Calculated properties

* Ba7Hf4O13(O2)2 (C2/c), gap: HSE06, wavelength: 589, thickness: 500: r²SCAN with spin-orbit coupling, by independent particles and with the shift to HSE06's gap, at 589 nm refractive index at 589 nm including spin-orbit coupling (for photon energies below the direct gap) 2.00, optical birefringence at λ = 589 nm (spin-orbit interaction included, provided ħω is below the direct bandgap) 0.011
* Bi6MoO9Cl6 (C2/m, No. 12), gap: HSE06, wavelength: 589, thickness: 500: r²SCAN with spin-orbit coupling, by independent particles and with the shift to HSE06's gap, at 589 nm refractive index at 589 nm including spin-orbit coupling (for photon energies below the direct gap) 2.47, optical birefringence at λ = 589 nm (spin-orbit interaction included, provided ħω is below the direct bandgap) 0.118